Computed values

According to RPBE//rev-vdW-DF2, a (101) slab of titanium trialuminide (Al₃Ti) [No. 139] (outer planes as cut: Al/Ti/Al/Al at depths of 0.0/0.9/1.8/2.6 Å, axes: 3.8 × 3.8 × 8.6 Å) (remark: not checked against measurements) has a surface formation energy (at mid-range chemical potentials) of 1.98 J/m².
According to HSE06 on r2SCAN+rVV10 geometries, a slab model of the orthorhombic Pca21 ZrO₂ (010) surface (free-standing, 6 cation layers) (polar along c, each face carrying 1 NH₃ per 27 Å² surface cell) (remark: not checked against measurements) has a surface formation energy (mean of both faces, relative to the crystal and free NH3 at 0 K) of 0.98 J/m², a relative energy (references: bulk monoclinic P21/c and free NH₃, 0 K) of 335.0 meV per cation, a polymorph energy of the bulk from which the slab was cut, measured from the monoclinic (P21/c) bulk of 62.7 meV per cation and a [E(slab + n NH₃) − E(bare slab) − n E(NH₃)]/n of -1.287 eV.
According to PBEsol on r2SCAN+rVV10 geometries, an unsupported (001) nanosheet comprising 6 cationic layers of m-HfO₂ (P21/c) (bare 2×1 slab) (remark: not checked against measurements) has a surface formation energy (mean of both faces) of 1.70 J/m², an energy with respect to the bulk monoclinic (P21/c) phase of 466.0 meV per cation and a magnitude of the vacuum-level offset between the two faces of 0.00 eV.
According to LDA on r2SCAN+rVV10 geometries, an unsupported (001) nanosheet comprising 5 cationic layers of m-Hf₀.₅Zr₀.₅O₂ (P21/c) (alternately stacked hafnium and zirconium planes, uncoated) (remark: not checked against measurements) has a surface formation energy (mean of both faces) of 1.90 J/m², an energy with respect to the bulk monoclinic (P21/c) phase of 632.1 meV per cation, a polymorph energy of the bulk from which the slab was cut, measured from the monoclinic (P21/c) bulk of 0.3 meV per cation and a magnitude of the vacuum-level offset between the two faces of 0.04 eV.
According to r2SCAN on r2SCAN+rVV10 geometries, an isolated ZnO(112̄0) slab of 10 cation planes built from the P6_3mc wurtzite phase (1 substitutional (NH)_O per 29 Å² of each surface) (remark: not checked against measurements) has a surface formation energy (mean of both faces, relative to the crystal and free NH3 and H2O at 0 K) of 1.37 J/m², an energy relative to the bulk wurtzite (P63mc) phase and free NH3 and H2O at 0 K of 249.3 meV per cation and a formation energy per NH replacing one O of the pristine slab, using NH₃ and producing H₂O (negative if favorable) of 0.377 eV.
At the LDA on r2SCAN+rVV10 geometries level, a free-standing (001) film of 6 cation layers cut from brookite (Pbca) TiO2 (indexed on a 9.2 × 5.4 × 5.1 Å cell, with 5 HF taken up on each face per 50 Å² cell) (remark: not checked against measurements) shows a surface formation energy (mean of both faces, relative to the crystal and free HF at 0 K) of -1.34 J/m² and a [E(slab + n HF) − E(bare slab) − n E(HF)]/n of -1.661 eV.
At the PBEsol on r2SCAN+rVV10 geometries level, a free-standing (11-20) film of 10 cation layers cut from wurtzite (P63mc) AlN (with 4 H2O taken up on each face per 27 Å² cell) (remark: the same calculation in r2SCAN+rVV10 missed its lab check) shows a surface formation energy (mean of both faces, relative to the crystal and free H2O at 0 K) of -2.24 J/m² and a [E(slab + n H₂O) − E(bare slab) − n E(H₂O)]/n of -1.952 eV.
According to LDA on r2SCAN+rVV10 geometries, a free-standing (01-12) film of 8 cation layers cut from α (corundum, R-3c) Ga2O3 (indexed on a 5.0 × 5.0 × 13.4 Å cell, with 1 H2O taken up on each face per 27 Å² cell) (remark: the same calculation in r2SCAN+rVV10 missed its lab check) has a surface formation energy (mean of both faces, relative to the crystal and free H2O at 0 K) of 0.58 J/m² and a [E(slab + n H₂O) − E(bare slab) − n E(H₂O)]/n of -1.695 eV.
According to r2SCAN+rVV10, a free-standing (100) film of 7 cation layers cut from body-centred tetragonal (P42/mnm) GaN (orientation given in the axes of a 5.5 × 5.5 × 3.2 Å cell, both faces clean) (remark: not checked against measurements) has a surface formation energy (mean of both faces) of 1.49 J/m², a formation energy E_f with respect to bulk wurtzite (P63mc) of 357.6 meV per cation, an energy of the crystal that it was cut from relative to the bulk wurtzite (P63mc) phase of 125.9 meV per cation and a magnitude of the vacuum-level offset between the two faces of 0.00 eV.
According to optB88-vdW//rev-vdW-DF2, the (102) surface of WSi2 [I4/mmm] (outer planes as cut: Si/W/Si/Si at depths of 0.0/0.4/0.8/1.2 Å, axes: 3.2 × 3.2 × 7.9 Å) (remark: not checked against measurements) has a surface formation energy of 2.33 J/m².